First-principles data

r²SCAN-D4//ωB97X-D3(BJ) run on gas-phase dissociation IrCp(C2H4)2 → Ir(C2H4)2 + Cp (remark: not checked against measurements) finished: bond dissociation energy D_0 = 3.57 eV
ωB97M-V//ωB97X-D3(BJ) run on reaction GeH2Cl2(g) → GeH2Cl(g) + Cl(g) (remark: not checked against measurements) finished: bond dissociation energy D_0 = 4.07 eV
PBE0-D3(BJ)//ωB97X-D3(BJ) run on gas-phase dissociation ZnEt(iPr) → ZnEt + iPr (remark: not checked against measurements) finished: bond dissociation energy D_0 = 2.42 eV
ωB97M-V//ωB97X-D3(BJ) run on gas-phase dissociation GeF4(NMe3) → GeF3(NMe3) + F (remark: not checked against measurements) finished: bond dissociation energy D_0 = 5.25 eV
PBE0-D3(BJ)//ωB97X-D3(BJ) run on the gas-phase dissociation ZrCl2(OH)2 → ZrCl(OH)2 + Cl (remark: not checked against measurements) finished: bond dissociation energy D_0 = 5.01 eV
r²SCAN-D4//ωB97X-D3(BJ) run on gas-phase dissociation In(EtCp)Me2 → In(EtCp)Me + CH3 (remark: not checked against measurements) finished: bond dissociation energy D_0 = 2.24 eV
CCSD(T)//ωB97X-D3(BJ) run on gas-phase dissociation SiH3(NHMe) → SiH3 + NHMe (remark: not checked against measurements) finished: bond dissociation energy D_0 = 4.07 eV
PBE0-D3(BJ)//ωB97X-D3(BJ) run on the gas-phase dissociation GaF3(C2H4) → GaF3 + C2H4 (remark: not checked against measurements) finished: bond dissociation energy D_0 = 0.72 eV
CCSD(T)//ωB97X-D3(BJ) run on gas-phase dissociation TiCpH → TiCp + H (remark: not checked against measurements; a ground state's spin is unsure) finished: bond dissociation energy D_0 = 3.20 eV
r²SCAN-D4//ωB97X-D3(BJ) run on the gas-phase dissociation Mn(OH)2 → Mn(OH) + OH (remark: not checked against measurements) finished: bond dissociation energy D_0 = 4.27 eV
ωB97M-V//ωB97X-D3(BJ) run on reaction SnH3(SiH3)(g) → SnH3(g) + SiH3(g) (remark: not checked against measurements) finished: bond dissociation energy D_0 = 2.85 eV
r²SCAN-D4//ωB97X-D3(BJ) run on the gas-phase dissociation In(NH3) → In + NH3 (remark: not checked against measurements) finished: bond dissociation energy D_0 = 0.32 eV
PBE0-D3(BJ)//ωB97X-D3(BJ) run on gas-phase dissociation Ga(NHMe)3 → Ga(NHMe)2 + NHMe (remark: not checked against measurements) finished: bond dissociation energy D_0 = 3.33 eV
B2GP-PLYP-D3(BJ)//ωB97X-D3(BJ) run on the gas-phase dissociation SbH2 → SbH + H (remark: not checked against measurements) finished: bond dissociation energy D_0 = 2.53 eV
ωB97M-V//ωB97X-D3(BJ) run on the gas-phase dissociation Mg(iPr-amd) → Mg + iPr-amd, iPr-amd: N,N'-diisopropylacetamidinato (remark: not checked against measurements) finished: bond dissociation energy D_0 = 2.28 eV
ωB97M-V//ωB97X-D3(BJ) run on the gas-phase dissociation VO(NH2)3 → VO(NH2)2 + NH2 (remark: not checked against measurements; unsure, as CCSD(T) disagrees) finished: bond dissociation energy D_0 = 2.92 eV